According to TPSS, HfPdCuIn (F-43m, No. 216) has a DOS within ~0.2 eV of EF of 0.382 states/eV per atom and a mean Fermi speed of 5.129 10⁵ m/s.
At the GGA-PBEsol level, ZrNbCN (P4/mmm, No. 123) shows an E_f of -1.25 eV atom⁻¹.
At the PET-MAD-S 1.6 (machine-learned potential) level, Cd3ZnS2Te2 (P3m1, No. 156) (remark: without LO-TO splitting) shows an ω_max(Γ) of 301 cm-1.
At the PET-MAD-S 1.6 (machine-learned potential) level, Sr3MgAg2 (P4/mmm) shows a bulk modulus of 27 GPa.